[transition-state theory on r2SCAN+rVV10] a-HfO2 (6.7 OH/nm²), reaction O-H* + MoCl5 → O-MoCl4* + HCl at a full inhibitor layer of trimethoxy(propyl)silane (bound by Si(nPr)(OMe)3 + H* → SiC5H13O2* + CH4O; 2.5 per nm²), 1.19 nm² slab cell, gas phase at 10 Pa (remark: not checked against measurements; from a constrained structure, not a true saddle; one patch of a glass that a learned potential made; other bonds change too; the true top may be higher; with estimated vibrations): log10(net TOF / s⁻¹) at 250 °C, without competing reactions = -11.0, log10(net TOF / s⁻¹) at 400 °C, without competing reactions = -9.0, log10(net TOF / s⁻¹) at 550 °C, without competing reactions = -7.7